Simulation summary

With r2SCAN, we obtain for ZrHf2Ru in P4mm a ρph(300 K) in the ab plane of 32.83 μΩ cm, a 300 K lattice-scattering resistivity along c of 61.72 μΩ cm, an electron-phonon coupling parameter of 0.793 and an electron mean free path (EMFP) at room temperature of 3.225 nm.
With PBEsol, we obtain for Ti₄Fe in I4/m, no. 87 (under 6 GPa) a N(E) within ~0.2 eV of EF of 1.238 states/eV per atom.
Calculations on Be₅Pt in F4̄3m, no. 216 (ε_biax = -3.6% in the (001) plane) with PBEsol yield a mean atomic volume of 8.2 Å^3/atom.
Calculations on BaLa2Cu in P4mm (on the lattice of BaLa2Ag) with optPBE-vdW yield a N(E) within ~0.2 eV of EF of 1.415 states/eV per atom and a mean magnitude of the group velocity on the Fermi surface of 2.590 10⁵ m/s.
With r2SCAN, we obtain for VCrB₂ in Amm2, no. 38 (under 10 GPa) a lowest Γ-point phonon frequency excluding acoustic modes (imaginary reported as negative) of 285.6 cm-1.
Calculations on Nb₈AsP₇ in Cmm2, no. 35 (ε_biax = +0.8% in the (010) plane) with r2SCAN yield a lowest Γ-point phonon frequency excluding acoustic modes (imaginary reported as negative) of 90.13 cm-1.
With PBEsol, we obtain for Ag₂CdSnTe₄ in I4̄2m, no. 121 a Hill-averaged shear modulus GH of 13.41 GPa, a VRH-averaged elastic modulus E of 36.56 GPa, a c11 of 55.40 GPa, a c12 of 39.28 GPa, a c13 of 39.30 GPa and a c33 of 55.03 GPa.
Calculations on LaPd₄Zn in Cmmm, no. 65 (ε_biax = -1.5% in the (100) plane) with r2SCAN yield a mean atomic volume of 17.8 Å^3/atom.
Calculations on 2H-NbS2 in P63/mmc (+1% uniaxial strain along [11-20]) with r2SCAN+D3(BJ) yield a mean atomic volume of 19.3 Å^3/atom.
With PBEsol, we obtain for Al₆BAs₇ in R3m, no. 160 a hole conductivity effective mass (directional harmonic mean) of 0.181 m_0, a Hill-averaged shear modulus GH of 41.03 GPa, a VRH-averaged elastic modulus E of 104.3 GPa, a c11 of 131.9 GPa and a c12 of 47.77 GPa.
Calculations on InGa3AsP3 in R3m with r2SCAN yield a formation energy per atom of -0.44 eV/atom.
Calculations on ScInN₂ in Pmmn, no. 59 (uniaxial [001] strain of -1%) with PET-OMAD-S (machine-learned potential) yield an energy relative to the unstrained structure of 1.093 meV atom⁻¹ and a longitudinal stress in uniaxial tension (+) or compression (−) of -2.933 GPa.